DFT results

Compound; Symmetry; System; Functional; Plasma energy of the free electrons [eV]
orthorhombic AlGaPd; No. 62; wavelength: 633, thickness: 10; PBEsol, from the optical spectrum; 8.05
orthorhombic NiMgGe; No. 62; -; r2SCAN, from the optical spectrum; 4.61
rhombohedral Hf5CN4; No. 166; -; r2SCAN, from the optical spectrum; 7.56
trigonal Ag3Cs5Cl4; No. 164; -; r2SCAN, from the optical spectrum; 2.90
WOBr2; C2/m; -; r2SCAN, from the optical spectrum; 3.36
trigonal Al5Pt3Si; No. 156; -; r2SCAN, from the optical spectrum; 6.51
NbPtSn; F-43m; -; r2SCAN, from the optical spectrum; 2.45
tetragonal MgY2Te2; No. 129; wavelength: 633, thickness: 10; PBEsol, from the optical spectrum; 4.01